| formula | symmetry | system | theory | remark | result |
|---|---|---|---|---|---|
| ZrPtSi2 | Pmn21 | (100) surface, 8.1 Å film | WC | - | electronic density of states near the Fermi level (within about 0.2 eV) 0.376 states/eV per atom |
| TaTiSi₂ | - | thin (100)-oriented layer, ≈10-Å-thick layer with the outermost Ti substituted by W, indices in the ordered crystal's lattice basis | DFT-r2SCAN | doubtful | electronic density of states near the Fermi level (within about 0.2 eV) 0.594 states/eV per atom |
| trigonal SrAl₂Si₂ | P3̄m1, No. 164 | (101̄1) surface, thickness t = 9.7 Å | DFT-r2SCAN | - | electronic density of states near the Fermi level (within about 0.2 eV) 0.036 states/eV per atom |
| Ni | Fm-3m | (001) surface, 6.9 Å film | DFT-PBEsol | - | electronic density of states near the Fermi level (within about 0.2 eV) 1.808 states/eV per atom; near-E_F spin polarization -81.76 %; largest local magnetic moment (spin contribution) 0.708 Bohr magnetons |
| Ni3In2Bi2 | C2/m | (001) surface, 15.4 Å film | vdW-DF-C09 | - | electronic density of states near the Fermi level (within about 0.2 eV) 0.625 states/eV per atom |
| Sc4CdPb | P-6m2 | - | DFT-PBE | - | electronic density of states near the Fermi level (within about 0.2 eV) 1.368 states/eV per atom |
| In | I4/mmm | - | DFT-r2SCAN | - | electronic density of states near the Fermi level (within about 0.2 eV) 0.416 states/eV per atom; ⟨v_F⟩ 15.95 10⁵ m/s |
| ZrSeTe | P3m1 | sheet, 1 layer | PW91 | - | electronic density of states near the Fermi level (within about 0.2 eV) 0.264 states/eV per atom |